Computed values

compound; space group; case; functional; remark; result
AuCaSrSb; F-43m; -; r²SCAN+rVV10; without LO-TO splitting; highest zone-center phonon 154 cm-1
Cr5Sr5O14; R-3m; -; r²SCAN+U; -; calculated band gap 0.00 eV
chalcopyrite ZnSiP2; -; -; r2SCAN meta-GGA; -; "vibrational free energy (50 K) 53 meV/atom; vibrational free energy (100 K) 52 meV/atom; vibrational free energy (200 K) 41 meV/atom; vibrational free energy (298 K) 21 meV/atom; vibrational free energy (600 K) -77 meV/atom; vibrational free energy (1000 K) -265 meV/atom"
GaInZnTe4; I-4; -; r²SCAN and r²SCAN+rVV10; -; "electronic permittivity 9.03; ionic permittivity 2.79; refractive index 3.00; birefringence 0.045; reflectance below the gap 0.251; electronic polarisability 38.5 Å³ per formula unit"
SrCaMgSbAs; Cmc21; -; r²SCAN+rVV10; without LO-TO splitting; highest zone-center phonon 275 cm-1
Ba3BPS7; Pnma; -; r²SCAN+rVV10; -; "rms displacement at 298 K (Ba, a) 0.114 Å; rms displacement at 298 K (Ba, b) 0.124 Å; rms displacement at 298 K (Ba, c) 0.110 Å; rms displacement at 298 K (B, a) 0.107 Å; rms displacement at 298 K (B, b) 0.111 Å; rms displacement at 298 K (B, c) 0.106 Å"
Sc2S3O12; R-3c; p-type transport; r²SCAN+SOC; -; "Seebeck coefficient at 600 K (doping 1e+18 per cm³) 745 μV/K; Seebeck coefficient at 600 K (doping 1e+19 per cm³) 547 μV/K; Seebeck coefficient at 600 K (doping 1e+20 per cm³) 350 μV/K; Seebeck coefficient at 600 K (doping 1e+21 per cm³) 169 μV/K"
La2Cu2O5; P42/m; -; r2SCAN meta-GGA; -; "rms displacement along one axis at 0 K (La) 0.032 Å; rms displacement along one axis at 0 K (Cu) 0.040 Å; rms displacement along one axis at 0 K (O) 0.057 Å"
CuZr2Ge4; Cmcm; -; r²SCAN+SOC; The undoped crystal's own electrons and holes change the coefficient by 10 μV/K or more up to 10²¹ per cm³ at 300 K, up to 10²¹ at 600 K and up to 10²¹ at 900 K, and the second set's often at heavier doping and lower temperature too. Those values hang on the overlap, and on giving electrons and holes the same relaxation time; "undoped carriers of each sign (300 K) 3.7e+21 per cm³; undoped carriers of each sign (600 K) 3.7e+21 per cm³; undoped carriers of each sign (900 K) 3.8e+21 per cm³"
InKTe2; I4/mcm; n-type carriers; r²SCAN+SOC; -; "highest power factor over relaxation time (300 K) 13 ×10¹⁰ W/(m K² s); highest power factor over relaxation time (600 K) 31 ×10¹⁰ W/(m K² s); highest power factor over relaxation time (900 K) 45 ×10¹⁰ W/(m K² s)"
Ga3InN4; Cm; -; r2SCAN meta-GGA; -; "percent change of axes for 1 percent of volume (a) 0.33; percent change of axes for 1 percent of volume (b) 0.35; percent change of axes for 1 percent of volume (c) 0.33"
Ge3Se2S; C2/m; -; HSE06+SOC; -; "undoped Seebeck coefficient (best conducting, 300 K) 196 μV/K; undoped Seebeck coefficient (best conducting, 600 K) 112 μV/K; undoped Seebeck coefficient (best conducting, 900 K) 82 μV/K; undoped Seebeck coefficient (second, 300 K) 193 μV/K; undoped Seebeck coefficient (second, 600 K) 111 μV/K; undoped Seebeck coefficient (second, 900 K) 76 μV/K"